First-principles data

C2H4 adsorbed on dried amorphous SiO2, with strained, exposed Si and 1.4 free OH per nm², coverage 0.69 per nm², reacted: 1 of its C on 1 Si, 1 of its C on 1 O, inserted into a surface bond, and in the surface 1 Si-O bond opened by ωB97M-V//r2SCAN+rVV10 (remark: the same calculation in r2SCAN+rVV10 missed its lab check; one small patch, and a learned potential made the glass; the surface is metastable, as it has a lower form; other products may be lower) -> reactive adsorption energy from the gas (negative if exothermic) -1.64 eV
ClF3 adsorbed on bare monoclinic ZrO2(-111), coverage 0.75 per nm², reacted: split into FCl (on O and Zr) and 2 × F (on Zr), 2 Cl-F bonds opened by rev-vdW-DF2//r2SCAN+rVV10 (remark: not checked against measurements; other products may be lower) -> reactive adsorption energy from the gas (negative if exothermic) -3.80 eV
thiophene adsorbed on bare Ru(0001), coverage 0.99 per nm², reacted: its S on 2 Ru, 1 of its C on 3 Ru, 3 of its C on 1 Ru, 1 of its H on 1 Ru, rearranged, and in the adsorbate 1 S-C bond opened by vdW-DF2 (remark: the same calculation in r2SCAN+rVV10 missed its lab check; other products may be lower) -> reactive adsorption energy from the gas (negative if exothermic) -2.07 eV
H2S adsorbed on W(110), with half a layer of O in threefold hollows (2×1), coverage 0.88 per nm², reacted: split into SH (on W) and H (on W), 1 S-H bond opened by RPBE (remark: not checked against measurements; other products may be lower) -> reactive adsorption energy from the gas (negative if exothermic) -1.22 eV
H2S on clean monoclinic HfO2(001), coverage 0.95 per nm², reacted: split into SH (on Hf) and H (on O), 1 S-H bond opened by RPBE-D3//r2SCAN+rVV10 (remark: not checked against measurements; the surface is metastable, as it has a lower form; other products may be lower) -> reactive adsorption energy from the gas (negative if exothermic) -1.86 eV
NH precursor or reactant on a fluorinated α-Al2O3(0001) surface with 15.3 bridging fluorine atoms per nm², coverage 0.73 per nm², reacted: NHF (with F from the surface, on Al) by rev-vdW-DF2//r2SCAN+rVV10 (remark: not checked against measurements; other products may be lower) -> reactive adsorption energy from the gas (negative if exothermic) -0.63 eV
ZnEt2 adsorbed on bare β-Ga2O3(010), coverage 0.73 per nm², reacted: split into ZnC2H5 (on Ga and O) and C2H5 (on Ga), 1 Zn-C bond opened by rev-vdW-DF2//r2SCAN+rVV10 (remark: not checked against measurements; the surface is metastable, as it has a lower form; other products may be lower) -> reactive adsorption energy from the gas (negative if exothermic) -2.74 eV
OH adsorbed on H-terminated 4H-SiC(0001), with one H on each top Si atom, coverage 1.02 per nm², reacted: OH2 (with H from the surface, unbound) by rev-vdW-DF2//r2SCAN+rVV10 (remark: not checked against measurements; other products may be lower) -> reactive adsorption energy from the gas (negative if exothermic) -1.65 eV